DFT results

orthorhombic iron cobalt silicide Fe2CoSi (space group Pmmm, orthorhombic) | r²SCAN | Fe 3d projected DOS at the Fermi level (states/eV per Fe atom) 0.56 | Co 3d projected DOS at the Fermi level (states/eV per Co atom) 0.57 | Si 3p projected DOS at the Fermi level (states/eV per Si atom) 0.19